SbH$_3$-adsorbed α-cristobalite SiO$_2$ (101) surface, 4.9 single silanol groups/nm², molecularly adsorbed at 0.61 per nm² by rev-vdW-DF2//r²SCAN+rVV10 (remark: the same calculation in r2SCAN+rVV10 missed its lab check) -> ΔE$_{ads}$ (negative means binding) -0.22 eV
adsorbed AlI$_3$ on Mo(111) by optB88-vdW//rev-vdW-DF2 (remark: the same calculation in rev-vdW-DF2 missed its lab check) -> binding energy to the surface (negative if bound) -4.56 eV, formation energy, ΔE$_{form}$, using solid Al, HI gas and H$_2$ gas as references -7.52 eV
atomic chlorine on hydrogen-terminated silicon (100) (2×1) with one hydrogen per dimer atom, at an adsorbate coverage of 0.85 per square nanometre by r²SCAN+rVV10 (remark: not checked against measurements; a bond of the surface opens) -> ΔE$_{ads}$ (negative means binding) -2.06 eV, adsorption energy per half Cl$_2$ molecule consumed, free Cl$_2$ as reference -0.75 eV
CO on the (111) surface of rhodium precovered with 4.0 iodine atoms per nm², supercell area of 1.01 nm² by RPBE//rev-vdW-DF2 (remark: the same calculation in rev-vdW-DF2 missed its lab check on clean surfaces) -> binding energy to the surface (negative if bound) -1.31 eV, change in adsorption energy relative to the clean surface (positive = weaker binding) 0.28 eV